First-principles data

* cubic boron nitride, C–H complex (C_{B}–H_{i}), charge -2, C1 but nearly Cs symmetry, local vibrational mode: the 2nd highest of 3, a bend or wag of H across its bond to C: HSE06 at r2SCAN's lattice harmonic vibrational frequency 1634 1/cm
* clean TiN(111), Ti-terminated, etch step CHF3(g) → CHF2 (on 3 Ti) + F (on 3 Ti) (CHF3 breaking its C-F bond), 0.93 nm^2 surface supercell: r2SCAN+rVV10 (remark: r2SCAN+rVV10's magnetism here may be an artefact) zero-point energy correction to the activation barrier, relative to the adsorbed state -0.06 eV, zero-point energy correction to the transition-state energy, relative to the separated reactants -0.06 eV, zero-point energy change upon adsorption prior to reaction 0 eV